Simulation summary

An ordered monolayer of the carboxylic acid C12H24O3 (R-COOH → RCOO* + H*, R = 11-hydroxyundecyl, H* on a surface anion) on bare AlN(10-10) (3.24 molecules per nm², 1 per cell) was studied in optB88-vdW on rev-vdW-DF2 geometries (remark: not checked against measurements), where its reaction energy per molecule (from the uncoated surface and the gas, negative if favourable) equals -5.94 eV. An ordered monolayer of the carboxylic acid C7H6O2 (R-COOH → RCOO* + ½ H2, R = phenyl) on bare Ta(110) (4.35 molecules per nm², 2 per cell) was studied in optB88-vdW on rev-vdW-DF2 geometries (remark: not checked against measurements; a carboxylate has bent over, and binds through its carbon too), where its reaction energy per molecule (from the uncoated surface and the gas, negative if favourable) equals -3.75 eV.